First-principles data

compound; symmetry; case; functional; result
(001)-oriented Lu2WO6 surface; P2/c; terminated by a half-occupied layer of Lu over 2 O; DFT-r2SCAN; outer atoms move out from slab middle (Lu) -0.23 Å
(100)-oriented V4MoFe surface; P4/mmm; terminated by a half-occupied layer of V2Fe over V2Mo; DFT-r2SCAN; "outer atoms move out from slab middle (V) -0.14 Å; outer atoms move out from slab middle (Fe) -0.29 Å"
(401)-oriented Ge2AsS2 surface; C2/m; terminated by S over Ge; r²SCAN+rVV10; outer atoms move out from slab middle (S) -0.71 Å
(011)-oriented Cs2Mn3Te4 surface; Ibam; terminated by Mn over Te; r²SCAN+rVV10; outer atoms move out from slab middle (Mn) -2.13 Å
CaMg2N2 (calcium magnesium nitride); P-3m1; (0001)-oriented surface, terminated by Mg over N; DFT-r2SCAN; outer atoms move out from slab middle (Mg) 0.00 Å
(10-12)-oriented ZrOs2 surface; P63/mmc; terminated by Zr over 2 Os, Zr and Os; DFT-r2SCAN; outer atoms move out from slab middle (Zr) -0.30 Å
(0001)-oriented CaSc2S3 surface; P-3m1; terminated by a half-occupied layer of Ca over S; DFT-r2SCAN; outer atoms move out from slab middle (Ca) -0.17 Å
(001)-oriented C6H6CuN5 surface; Pmmn; terminated by N over 2 C, 2 N (out of N2H2), 2 H (out of N2H2), Cu, C2H4 and 2 N; r²SCAN+rVV10; outer atoms move out from slab middle (N) 0.00 Å
(10-14)-oriented TlSmSe2 surface; R-3m; terminated by Se over TlSm; r²SCAN+rVV10; outer atoms move out from slab middle (Se) -0.05 Å
AgP2 (silver diphosphide); P21/c; (100)-oriented surface, terminated by Ag over P; DFT-r2SCAN; outer atoms move out from slab middle (Ag) -0.30 Å
(121)-oriented C4H14MnN8O6 surface; P-1; terminated by O over H; r²SCAN+rVV10; outer atoms move out from slab middle (O) 0.17 Å
(10-14)-oriented B6C surface; R-3m; terminated by B over 2 B; DFT-r2SCAN; outer atoms move out from slab middle (B) -0.50 Å
Zr10Si7; P-31m; (0001) surface, ending in half a plane of Zr over Zr3Si3; DFT-r2SCAN; outer atoms move out from slab middle (Zr) -0.11 Å
(01-12)-oriented GaRhO3 surface; R-3; terminated by 2 O over Ga; DFT-r2SCAN; outer atoms move out from slab middle (O) -0.04 Å
(101)-oriented GaAlSb2 surface; I-42d; terminated by a half-occupied layer of Sb over Ga, Sb and Al; r²SCAN+rVV10; outer atoms move out from slab middle (Sb) -0.19 Å
(101)-oriented Ta2NbC3 surface; Immm; terminated by TaC over NbC; DFT-r2SCAN; "outer atoms move out from slab middle (C) 0.02 Å; outer atoms move out from slab middle (Ta) -0.22 Å"
(001)-oriented NbPdSi surface; Pnma; terminated by Nb over Si; DFT-r2SCAN; outer atoms move out from slab middle (Nb) -0.19 Å
Rb2VO(P2O7); P212121; (011)-oriented surface, terminated by O (out of 3 O) over 2 O (out of 3 O) and RbO; r²SCAN+U; outer atoms move out from slab middle (O) -1.92 Å
C15 YIr2; Fd-3m; (100) surface, ending in half a plane of Y over 2 Ir; DFT-r2SCAN; outer atoms move out from slab middle (Y) -0.20 Å
Cs2AgCl3; Pnma; (012) surface, ending in Cs over AgCl2, Cs and Cl; r²SCAN+rVV10; outer atoms move out from slab middle (Cs) 0.00 Å
BaFe2IrO6(O2); P-1; (1-10)-oriented surface, terminated by O over O; DFT-r2SCAN; outer atoms move out from slab middle (O) 0.15 Å
CaNb2O6 (calcium metaniobate); C2/m; (001)-oriented surface, terminated by O over Nb, O and O; DFT-r2SCAN; outer atoms move out from slab middle (O) 0.21 Å
(130)-oriented Co5Si surface; Pmmn; terminated by Co5Si over Co5Si; DFT-r2SCAN; outer atoms move out from slab middle (Si) 0.07 Å
(100)-oriented dysprosium aluminate perovskite surface; -; terminated by 2 O over Dy; DFT-r2SCAN; outer atoms move out from slab middle (O) -0.19 Å